[ωB97M-V//ωB97X-D3(BJ)] gas-phase dissociative ionization e⁻ + TiCl3(StBu) → TiCl3⁺ + StBu + 2 e⁻ (remark: not checked against measurements): thermodynamic threshold energy at 0 K = 11.68 eV
[CCSD(T)//ωB97X-D3(BJ)] gas-phase DEA reaction RuCl2Br + e⁻ → RuCl2⁻ + Br (remark: not checked against measurements): thermodynamic threshold energy at 0 K = -0.77 eV
[r2SCAN-D4//ωB97X-D3(BJ)] gas-phase dissociative electron attachment e⁻ + Zr(NEt2) → Zr⁻ + NEt2 (remark: not checked against measurements; a ground state's spin is unsure; an atom's spin-orbit lowering may be too small): thermodynamic threshold energy at 0 K = 2.69 eV
[PBE0-D3(BJ)//ωB97X-D3(BJ)] gas-phase dissociative electron attachment e⁻ + CH2=C=CH2 → CH2C≡CH⁻ + H, parent molecule: allene (remark: not checked against measurements): thermodynamic threshold energy at 0 K = 2.92 eV
[r2SCAN-D4//ωB97X-D3(BJ)] SeO2Br + Br⁻ channel of DEA to gaseous SeO2Br2 (remark: not checked against measurements): thermodynamic threshold energy at 0 K = -1.88 eV
[CCSD(T)//ωB97X-D3(BJ)] the gas-phase dissociative electron attachment e⁻ + MoO2HCl → MoO2Cl + H⁻ (remark: not checked against measurements; some of this molecule's thresholds have a large triples correction): thermodynamic threshold energy at 0 K = 2.26 eV
[PBE0-D3(BJ)//ωB97X-D3(BJ)] the gas-phase dissociative electron attachment e⁻ + PH2Et → PHEt⁻ + H (remark: not checked against measurements): thermodynamic threshold energy at 0 K = 2.44 eV
[CCSD(T)//ωB97X-D3(BJ)] gas-phase SH⁺ formation via e⁻ + SiF(SH) → SiF + SH⁺ + 2e⁻ (remark: not checked against measurements): thermodynamic threshold energy at 0 K = 14.07 eV
[r2SCAN-D4//ωB97X-D3(BJ)] gas-phase ion-pair formation e⁻ + Hf(CH2Ph)Cl3 → HfCl3⁻ + CH2Ph⁺ + e⁻ (remark: not checked against measurements): thermodynamic threshold energy at 0 K = 9.05 eV
[r2SCAN-D4//ωB97X-D3(BJ)] formation of the CO⁺/Ru(CO)(NH3)⁻ ion pair in electron collisions with free Ru(CO)2(NH3) molecules (remark: not checked against measurements): thermodynamic threshold energy at 0 K = 15.24 eV
[CCSD(T)//ωB97X-D3(BJ)] HfCl3⁻ + NH2 channel of dissociative attachment to HfCl3(NH2) in the gas phase (remark: not checked against measurements): thermodynamic threshold energy at 0 K = 3.18 eV
[CCSD(T)//ωB97X-D3(BJ)] gas-phase dissociative electron attachment e⁻ + IrMeF → IrMe + F⁻ (remark: not checked against measurements; a ground state's spin is unsure): thermodynamic threshold energy at 0 K = 0.72 eV
[r2SCAN-D4//ωB97X-D3(BJ)] ion-pair production in the gas phase (e + SnCl2(OH)2 → SnCl(OH)2⁺ + Cl⁻ + e) (remark: not checked against measurements): thermodynamic threshold energy at 0 K = 8.38 eV
[B2GP-PLYP-D3(BJ)//ωB97X-D3(BJ)] gas-phase dissociative ionization e⁻ + InMe(SiH3) → InMe⁺ + SiH3 + 2 e⁻ (remark: not checked against measurements): thermodynamic threshold energy at 0 K = 8.38 eV
[ωB97M-V//ωB97X-D3(BJ)] gas-phase DEA reaction Nb(O)H + e⁻ → NbH⁻ + O (remark: not checked against measurements; a ground state's spin is unsure): thermodynamic threshold energy at 0 K = 6.77 eV
[r2SCAN-D4//ωB97X-D3(BJ)] the gas-phase ion-pair formation e⁻ + HfMe(NMe2)2 → Hf(NMe2)2⁺ + CH3⁻ + e⁻ (remark: not checked against measurements): thermodynamic threshold energy at 0 K = 8.75 eV